Computed values

At the DFT-PBEsol level, Sc2In3AlN6 [Pm] (+2% uniaxial strain parallel to [100]) (remark: doubtful) shows an orientationally averaged effective hole mass (harmonic average) of 0.524 m_0.